Simulation summary

| formula | system | theory | remark | result |
|---|---|---|---|---|
| pristine W(110) | reaction MoOCl4 → MoOCl3* + Cl*, 1.13 nm² supercell, gas pressure 10 Pa | transition-state theory on optB88-vdW//r²SCAN+rVV10 | r2SCAN+rVV10 missed its lab check on sticking probabilities; an upper limit; no saddle was found | log10 of the net rate per site in s⁻¹ at 150 °C, ignoring competing reactions 4.2; log10 of the net rate per site in s⁻¹ at 250 °C, ignoring competing reactions 4.2; log10 of the net rate per site in s⁻¹ at 350 °C, ignoring competing reactions 4.1; log10 of the net rate per site in s⁻¹ at 450 °C, ignoring competing reactions 4.1 |
| amorphous SiO2 with 4.1 OH per nm² | reaction OctSH → C8H17S* + H* (by S-H scission, opening one of the surface's Si-O bonds; OctSH = 1-octanethiol), 2.90 nm² cell, gas at 10 Pa | transition-state theory on rev-vdW-DF2//r²SCAN+rVV10 | this method missed its lab check on sticking probabilities; a lower path may exist; one patch of a glass that a learned potential made; the product can fall back, so it assumes a further step that takes 1 s; the slab has a lower form; with estimated vibrations | log10 of the net rate per site in s⁻¹ at 150 °C, ignoring competing reactions -13.4; log10 of the net rate per site in s⁻¹ at 250 °C, ignoring competing reactions -13.8; log10 of the net rate per site in s⁻¹ at 350 °C, ignoring competing reactions -14.1; log10 of the net rate per site in s⁻¹ at 450 °C, ignoring competing reactions -14.2 |
| a-Si3N4 with an areal density of 4.3 per nm² for NH2 and 4.3 per nm² for NH | reaction N-H* + Hf(NO3)4 → N-Hf(NO3)3* + HNO3, 1.16 nm² supercell, gas pressure 10 Pa | transition-state theory on ωB97M-V//r²SCAN+rVV10 | r2SCAN+rVV10 missed its lab check on sticking probabilities; crowded by its periodic images; its edge-sharing tetrahedra may be unusually reactive; one patch of a glass that a learned potential made; the slab has a lower form | log10 of the net rate per site in s⁻¹ at 150 °C, ignoring competing reactions -1.3; log10 of the net rate per site in s⁻¹ at 250 °C, ignoring competing reactions 1.4; log10 of the net rate per site in s⁻¹ at 350 °C, ignoring competing reactions 2.3; log10 of the net rate per site in s⁻¹ at 450 °C, ignoring competing reactions 1.6 |
| amorphous HfO2 with 6.7 OH per 100 Å² of surface | reaction O-H* + Hf(MeCp)2Me2 → O-Hf(MeCp)2Me* + CH4 (Hf(MeCp)2Me2 = dimethylbis(methylcyclopentadienyl)hafnium) at a full inhibitor layer of butanethiol (bound by BuSH + OH* → C4H9S* + H2O; 3.3 per nm²), 1.19 nm² supercell, gas pressure 10 Pa | transition-state theory on r²SCAN+rVV10 | not checked against measurements; a surface atom is drawn up, over an unknown barrier; an unconfirmed saddle; one patch of a glass that a learned potential made; with estimated vibrations | log10 of the net rate per site in s⁻¹ at 150 °C, ignoring competing reactions -20.7; log10 of the net rate per site in s⁻¹ at 250 °C, ignoring competing reactions -17.3; log10 of the net rate per site in s⁻¹ at 350 °C, ignoring competing reactions -15.1 |
| pristine Ru(0001) | reaction [C4H7O2]* + HfCp(NMe2)3 → NMe2* + [C4H7O2]Hf(C5H5)(NMe2)2* (HfCp(NMe2)3 = (cyclopentadienyl)tris(dimethylamido)hafnium) at a full inhibitor layer of butanoic acid (bound by nPrCOOH → C4H7O2* + ½ H2; 6.3 per nm²), less one molecule per cell,, 1.57 nm² supercell, gas pressure 10 Pa | transition-state theory on rev-vdW-DF2//r²SCAN+rVV10 | not checked against measurements; a structure isn't fully relaxed; a surface atom is drawn up, over an unknown barrier; from a constrained structure, not a true saddle; its electronic state is in doubt; the final products' energy is unknown; with estimated vibrations | log10 of the net rate per site in s⁻¹ at 150 °C, ignoring competing reactions -83.0; log10 of the net rate per site in s⁻¹ at 250 °C, ignoring competing reactions -68.5; log10 of the net rate per site in s⁻¹ at 350 °C, ignoring competing reactions -58.6 |
| pristine Mo(110) | reaction IMe → C5H7N2* + H* (by C-H scission; IMe = 1,3-dimethylimidazol-2-ylidene), 1.12 nm² supercell, gas pressure 10 Pa | transition-state theory on rev-vdW-DF2//r²SCAN+rVV10 | this method missed its lab check on sticking probabilities; assumes that the H is carried off | log10 of the net rate per site in s⁻¹ at 150 °C, ignoring competing reactions 3.5; log10 of the net rate per site in s⁻¹ at 250 °C, ignoring competing reactions 4.3; log10 of the net rate per site in s⁻¹ at 350 °C, ignoring competing reactions 4.3; log10 of the net rate per site in s⁻¹ at 450 °C, ignoring competing reactions 4.3 |
| bare TiN(100) | reaction Si2Cl6 → Si(SiCl3)Cl2* + Cl*, 1.16 nm² cell, gas at 10 Pa | transition-state theory on rev-vdW-DF2//r²SCAN+rVV10 | this method missed its lab check on sticking probabilities; a lower path may exist; an unconfirmed saddle; the adsorbed molecule has a nearly broken bond; the product can fall back, so it assumes a further step that takes 1 s; the product is barely a minimum; with estimated vibrations | log10 of the net rate per site in s⁻¹ at 150 °C, ignoring competing reactions -3.3; log10 of the net rate per site in s⁻¹ at 250 °C, ignoring competing reactions -2.7; log10 of the net rate per site in s⁻¹ at 350 °C, ignoring competing reactions -2.3; log10 of the net rate per site in s⁻¹ at 450 °C, ignoring competing reactions -2.1 |
| amorphous Al2O3 with 7.2 OH per 100 Å² of surface | reaction O-H* + HfCl4 → O-HfCl3* + HCl at a full inhibitor layer of bis(dimethylamino)dimethylsilane (bound by SiMe2(NMe2)2 + H* → SiC4H12N* + C2H7N; 1.8 per nm²), less one molecule per cell,, 1.11 nm² supercell, gas pressure 10 Pa | transition-state theory on HSE06-D3(BJ)//r²SCAN+rVV10 | not checked against measurements; one patch of a glass that a learned potential made; the slab has a lower form; with estimated vibrations | log10 of the net rate per site in s⁻¹ at 150 °C, ignoring competing reactions 1.5; log10 of the net rate per site in s⁻¹ at 250 °C, ignoring competing reactions 3.5; log10 of the net rate per site in s⁻¹ at 350 °C, ignoring competing reactions 4.0 |
| pristine Cu(111) | reaction [C2H5O]* + Ru(EtCp)2 → EtCp* + [C2H5O]Ru(EtCp) (Ru(EtCp)2 = bis(ethylcyclopentadienyl)ruthenium) at a full inhibitor layer of ethanol (bound by EtOH → C2H5O* + ½ H2; 4.7 per nm²), 1.48 nm² supercell, gas pressure 10 Pa | transition-state theory on rev-vdW-DF2//r²SCAN+rVV10 | not checked against measurements; from a constrained structure, not a true saddle; with estimated vibrations | log10 of the net rate per site in s⁻¹ at 150 °C, ignoring competing reactions -22.1; log10 of the net rate per site in s⁻¹ at 250 °C, ignoring competing reactions -17.5; log10 of the net rate per site in s⁻¹ at 350 °C, ignoring competing reactions -14.6 |